Simulation summary

Calculations on Ti4ZrFe5 [P4/mmm] (at 6 GPa) with r²SCAN yield a density of states within about 0.2 eV of the Fermi level of 0.239 states/eV per atom, a shear modulus (Hill average) of 109.0 GPa, a Young's modulus (Hill average) of 280.6 GPa, an elastic constant C11 of 422.1 GPa, an elastic constant C12 of 100.2 GPa and an elastic constant C13 of 125.8 GPa. With LDA, we obtain for Co4Ta2Si3Ge [Amm2] (keeping the Co4V2Si3Ge lattice) a density of states within about 0.2 eV of the Fermi level of 0.564 states/eV per atom. With r²SCAN, we obtain for Nb5MoCo4 [P4/mmm] (remark: doubtful: a missing or small moment may come from starting with too little spin, or none) a density of states within about 0.2 eV of the Fermi level of 1.061 states/eV per atom. Calculations on Sc4In3Se [Cmmm] (keeping the Sc4In3Te lattice) with GGA-PBEsol yield a density of states within about 0.2 eV of the Fermi level of 0.673 states/eV per atom. With rev-vdW-DF2, we obtain for CuGeS3 [P21/m] a density of states within about 0.2 eV of the Fermi level of 0.289 states/eV per atom. With LAK, we obtain for CoNiGeSi [Pm] (+0.5% (001) biaxial strain) a density of states within about 0.2 eV of the Fermi level of 0.289 states/eV per atom. Calculations on MgGa2 [I4/mmm] with OFR2 yield a density of states within about 0.2 eV of the Fermi level of 0.363 states/eV per atom. With GGA-PBEsol, we obtain for Sr3Al2Sn4 [C2/m] a density of states within about 0.2 eV of the Fermi level of 0.163 states/eV per atom, a shear modulus (Hill average) of 22.20 GPa, a Young's modulus (Hill average) of 56.48 GPa, a Poisson's ratio (Hill average) of 0.272, a longitudinal speed of sound in a polycrystal of 3.727 km/s and a transverse speed of sound in a polycrystal of 2.086 km/s. Calculations on Cd3ZnS2Se2 [R-3m] with r²SCAN (remark: doubtful) yield a density of states within about 0.2 eV of the Fermi level of 0.085 states/eV per atom. With mBEEF, we obtain for BaBiO3 [Pm-3m] (at 4 GPa) a density of states within about 0.2 eV of the Fermi level of 0.150 states/eV per atom. With r²SCAN, we obtain for Ir7Sb [Fm-3m] (on the lattice of Pt7Sb) a density of states within about 0.2 eV of the Fermi level of 0.811 states/eV per atom. Calculations on Hf4RuRh [P4/mmm] with GGA-PBEsol yield a density of states within about 0.2 eV of the Fermi level of 0.743 states/eV per atom. Calculations on dizirconium silicide [I4/mcm] (uniaxial strain ∥ [110]: +1.2%) with v2-sregTM yield a density of states within about 0.2 eV of the Fermi level of 0.499 states/eV per atom. Calculations on Mo6AlSi [P4/mmm] with GGA-PBEsol yield a density of states within about 0.2 eV of the Fermi level of 0.839 states/eV per atom. With HSE, we obtain for Li4IrAuIn2 [P-6m2] (remark: doubtful) a density of states within about 0.2 eV of the Fermi level of 0.339 states/eV per atom. With r²SCAN, we obtain for Ru2Ni3Al3Si2 [Amm2] (biaxially strained by +3% in the (001) plane, cell otherwise fixed) a density of states within about 0.2 eV of the Fermi level of 0.311 states/eV per atom, an energy relative to the unstrained cell of 31.27 meV/atom and a mean in-plane stress, positive in tension of 12.89 GPa. With WC, we obtain for Pd3Pt [P6_3/mmc] a density of states within about 0.2 eV of the Fermi level of 2.169 states/eV per atom. With r2SCAN+rVV10, we obtain for Ti3NiTe6 [R-3] a density of states within about 0.2 eV of the Fermi level of 0.547 states/eV per atom. With LDA, we obtain for K2AlF6 [P-3m1] a density of states within about 0.2 eV of the Fermi level of 1.404 states/eV per atom. Calculations on FePt2Mn6 [C2/m] (keeping the FePt2Ni6 lattice) with r²SCAN yield a density of states within about 0.2 eV of the Fermi level of 1.015 states/eV per atom, a spin polarisation near the Fermi level of 45.13 % and a largest spin moment on one atom of 3.309 μB. Calculations on Al3Ni4 [I4/mmm] with r2SCAN+rVV10 yield a density of states within about 0.2 eV of the Fermi level of 0.586 states/eV per atom. Calculations on Sc3BiO [Pm-3m] with GGA-PBEsol yield a density of states within about 0.2 eV of the Fermi level of 1.119 states/eV per atom. Calculations on antiperovskite La3InN (+1.5% (001) biaxial strain) with SCAN yield a density of states within about 0.2 eV of the Fermi level of 0.448 states/eV per atom, an energy relative to the unstrained cell of 5.148 meV/atom and a mean in-plane stress, positive in tension of 2.085 GPa. With HISS, we obtain for Pt2Mo-type VNi2 (+1.2% (001) biaxial strain) a density of states within about 0.2 eV of the Fermi level of 0.558 states/eV per atom, a mean Fermi velocity of 5.411 10⁵ m/s, an energy relative to the unstrained cell of 4.196 meV/atom and a mean in-plane stress, positive in tension of 5.045 GPa.